DFT results

BaLa2Sc2Si2S (P4/nmm, #129)
functional: r²SCAN
remark: the magnetic order is undecided
magnetic moment per atom: 0.19 μB/atom

Hf3Ti3N5(101) slab (C2/m, #12)
functional: r²SCAN
work function Φ: 2.57 eV